First-principles data

| Formula | Space group | Case | Functional | Average volume per atom [Å3/atom] |
|---|---|---|---|---|
| LaYSn2 | P4/mmm | - | r²SCAN+SOC | 29 |
| HgNa2SiS2Se2 | Fmm2 | - | HISS+SOC | 26 |
| ZrAgGa2 intermetallic | P4/mmm | at p = 3 GPa | PET-OMAD-S (machine-learned potential) | 17 |
| Ga3AlPBiAs2 | Pm | - | BEEF-vdW | 25 |
| Cs2GeCl5Br | I4mm | - | HSE06 hybrid DFT | 33 |
| HgBa2O2Br2 | C2/m | - | HISS+SOC | 26 |
| YRuRhAs2 (yttrium ruthenium rhodium arsenide) | I-4m2 | - | r2SCAN meta-GGA | 17 |
| TlAlS2 (thallium aluminum sulfide) | I-4m2 | - | DFT (PBEsol) | 22 |
| Sc4As3Se | Pm-3m | - | TPSS | 20 |
| AlTi5 | P-6m2 | at 10 GPa | HSE06 hybrid DFT | 16 |
| Sc2Si (scandium silicide) | I4/mcm | - | DFT (PBEsol) | 20 |
| SnCu4SiS6 | Cm | - | DFT (PBEsol) | 18 |
| WPt intermetallic | Amm2 | - | OFR2 | 15 |
| Heusler SnRu2Zr | - | - | PET-OMat-S (machine-learned potential) | 17 |
| MgCdSe2 (magnesium cadmium selenide) | P21/m | - | r2SCAN meta-GGA | 25 |
| BaCd4La intermetallic | F-43m | - | r2SCAN meta-GGA | 28 |